DFT results

crystal; case; theory; remark; result
adsorbate-free Cu(111); "surface Cu atom (bonded to 9 Cu, and to 2 C and Co of the adsorbate; 0.2 Å above the adsorbate-free surface's top heavy atom) beside intact adsorbed dicobalt hexacarbonyl tert-butylacetylene, adsorbed at a surface density of 0.67 × 10¹⁴ per cm²"; r²SCAN ΔSCF on r²SCAN+rVV10 geometries; "its lab check passed, but had no case like this; partly dissociated, with a bond stretched by over 18%"; "core-level Cu 2p3/2 binding energy (from the Fermi level, calibrated to one measured line) 932.85 eV; core-level Cu 2p3/2 binding-energy shift (relative to the substrate's own line) 0.05 eV; initial-state part of the Cu 2p3/2 shift (relative to the substrate's own line) 0.22 eV; final-state (screening) part of the Cu 2p3/2 shift (relative to the substrate's own line) -0.17 eV"
clean (111)-oriented Cu2O surface; "surface Cu atom (bonded to 2 O; 0.7 Å below the adsorbate-free surface's top heavy atom) beside reacted GaMe3 (split into C2H6Ga (on O) and CH3O (with O from the slab, with no bond to the surface)), adsorbed at a surface density of 0.81 × 10¹⁴ per cm²"; r²SCAN ΔSCF on r²SCAN+rVV10 geometries; "its lab check passed, but had no case like this; another termination may be more stable; the surface is metastable, as it has a lower form; includes a rearrangement of the slab; its calibration, in a metal, may not carry over; other products may be lower; less sure for a transition metal in a compound"; core-level Cu 2p3/2 binding energy (from the vacuum level of the adsorbate-free surface, calibrated to one measured line) 937.62 eV